{"compound": "tetragonal LaZn₂Ge", "space_group": "P4/mmm", "method": "r2SCAN", "plasma frequency [eV]": 5.41, "root-mean-square Fermi velocity [×10⁵ m/s]": 7.85, "ρ·λ [×10⁻¹⁶ Ω m²]": 13.8, "plasma frequency along the direction where it is lowest [eV]": 5.30, "largest principal plasma frequency [eV]": 5.62, "figure of merit ρλ along the optimal transport axis [×10⁻¹⁶ Ω m²]": 13.3}
{"compound": "hexagonal Mg₃CrN₃", "space_group": "P6₃/mmc", "method": "r2SCAN", "electron density-of-states effective mass [mₑ]": 3.3, "Nc at 300 K [per cm³]": 1.5e+20, "gap to the next-higher conduction band in the same spin channel [eV]": 0.59, "effective mass of holes [mₑ]": 7.9, "mdh* [mₑ]": 13, "effective density of states in the valence band at 300 K [per cm³]": 1.2e+21}
{"compound": "cubic ZrCoNiAl", "space_group": "F4̄3m", "method": "r2SCAN", "shortest Co–Al bond length [Å]": 2.64, "shortest Zr–Ni bond length [Å]": 2.64}
{"compound": "monoclinic Rb₂ReI₂Cl₄", "space_group": "C2/m", "method": "r²SCAN+rVV10", "mean net atomic charge of Rb from Bader analysis [e]": 0.87, "mean net atomic charge of Re from Bader analysis [e]": 1.56, "mean net atomic charge of I from Bader analysis [e]": -0.41, "mean net atomic charge of Cl from Bader analysis [e]": -0.62}
{"compound": "tetragonal HfNi₄Zn₈", "space_group": "I4/mmm", "method": "r2SCAN", "principal component of the electric field gradient at the hafnium site [×10²¹ V/m²]": 14.2, "electric field gradient asymmetry η at the hafnium nucleus": 0.00, "abs(CQ) for Hf [MHz]": 1155, "highest nuclear quadrupole resonance frequency of hafnium [MHz]": 248, "principal component of the electric field gradient at the nickel site [×10²¹ V/m²]": -1.86, "electric field gradient asymmetry η at the nickel nucleus": 0.36}
{"compound": "orthorhombic NbOsTe₄", "space_group": "Pmn2₁", "method": "r²SCAN+rVV10", "E_f [eV per atom]": -0.3}
{"compound": "tetragonal Mg₂VRh₃", "space_group": "P4/mmm", "method": "r2SCAN", "imaginary part of the interband dielectric function at 3 eV": 18, "imaginary part of the interband dielectric function at 5 eV": 7.3}
{"compound": "monoclinic ZnGa₃Sn", "space_group": "P2₁/m", "method": "r2SCAN", "imaginary part of the interband dielectric function at 3 eV": 12, "imaginary part of the interband dielectric function at 5 eV": 3.1}
{"compound": "orthorhombic PmLuSe₃", "space_group": "Cmcm", "method": "r²SCAN+rVV10", "E_f [eV per atom]": -2.2}
{"compound": "monoclinic PbSnH₂Cl₈", "space_group": "C2/m", "method": "r²SCAN+rVV10", "principal component of the electric field gradient at the lead site [×10²¹ V/m²]": -19.4, "electric field gradient asymmetry η at the lead nucleus": 0.88, "principal component of the electric field gradient at the tin site [×10²¹ V/m²]": -8.21, "electric field gradient asymmetry η at the tin nucleus": 0.04, "principal component of the electric field gradient at the hydrogen site [×10²¹ V/m²]": 1.63, "electric field gradient asymmetry η at the hydrogen nucleus": 0.06}
{"compound": "monoclinic Ce₂MnO₂Te₂", "space_group": "C2/m", "method": "r2SCAN", "E_f [eV per atom]": -2.4}
{"compound": "orthorhombic AgHg₂O₂(NO₃)", "space_group": "Pnma", "method": "r²SCAN+rVV10", "per-atom electron population of the occupied Ag(4d) states": 9.9, "band center ε_4d − E_VBM of occupied Ag states [eV]": -1.99, "per-atom electron population of the occupied Hg(5d) states": 9.7, "band center ε_5d − E_VBM of occupied Hg states [eV]": -6.11, "per-atom electron population of the occupied N(2p) states": 1.8, "band center ε_2p − E_VBM of occupied N states [eV]": -9.13}